Calculated properties

| Formula | Symmetry | Functional | Remark | Result |
|---|---|---|---|---|
| LiZrIrPb | F-43m | DFT (LDA) | - | direction-averaged hole mass m_h (harmonic mean) 0.621 m₀ |
| InGaAl3N5 | R3m | TASK | - | direction-averaged hole mass m_h (harmonic mean) 0.779 m₀ |
| Y3O4Br | P4/mmm | DFT (r2SCAN) | - | direction-averaged hole mass m_h (harmonic mean) 1.190 m₀ |
| VCdBr4 | C2/m | HSE06+D3(BJ) | - | direction-averaged hole mass m_h (harmonic mean) 2.256 m₀; G_VRH 13.18 GPa; modulus of elasticity (Hill average) 33.78 GPa; largest local magnetic moment (spin contribution) 2.710 Bohr magnetons; Voigt-Reuss-Hill Poisson ratio ν_VRH 0.281 |
| KNa2H2F | Amm2 | DFT-PBEsol | - | direction-averaged hole mass m_h (harmonic mean) 1.606 m₀; G_VRH 17.01 GPa; modulus of elasticity (Hill average) 41.74 GPa; maximum zone-centre vibrational frequency of the computational cell 887.0 cm⁻¹; mixing energy relative to K3H2F and Na3H2F in the I4/mmm structure 37.09 meV atom⁻¹; Voigt-Reuss-Hill Poisson ratio ν_VRH 0.227 |
| Be2CuGaSe4 | I-42m | DFT (LDA) | - | direction-averaged hole mass m_h (harmonic mean) 0.346 m₀ |
| RbSrAs | P4/nmm | WC | - | direction-averaged hole mass m_h (harmonic mean) 0.854 m₀ |
| Rb2Ag2ThO4 | C2/m | HSE12 | - | direction-averaged hole mass m_h (harmonic mean) 1.722 m₀; G_VRH 19.40 GPa; modulus of elasticity (Hill average) 51.47 GPa; maximum zone-centre vibrational frequency of the computational cell 633.7 cm⁻¹; Voigt-Reuss-Hill Poisson ratio ν_VRH 0.327; polycrystalline longitudinal elastic wave velocity v_l 3.437 km/s |
| Na2Li2CaP2 | R-3m | DFT (r2SCAN) | doubtful | direction-averaged hole mass m_h (harmonic mean) 0.468 m₀ |
| Cs2SrZnBr6 | Fm-3m | MS0 | doubtful | direction-averaged hole mass m_h (harmonic mean) 1.474 m₀ |
| Cs2SnBr3ClI2 | Fmm2 | DFT (r2SCAN) | doubtful | direction-averaged hole mass m_h (harmonic mean) 1.022 m₀ |
| MnNb2O6 | C2/m | r²SCAN+rVV10 | - | direction-averaged hole mass m_h (harmonic mean) 1.189 m₀; largest local magnetic moment (spin contribution) 4.287 Bohr magnetons |